Calculated properties

Crystal	Symmetry	System	Method	Remark	Result	experiment
rock-salt SnAs	Fm-3m	+1% strain applied along the [001] axis	DFT (PBEsol)	-	bulk resistivity at room temperature 8 μΩ-cm	unstrained SnAs (Fm-3m): resistivity = 50 μΩ cm (298 K)
K2CaMgF6	Fm-3m	-	PET-MAD-S 1.6 (machine-learned potential)	doubtful: the cell and its end members may not have kept one structure	mixing energy relative to KMgF3 and KCaF3 in the Pm-3m structure -3.866 meV atom⁻¹	-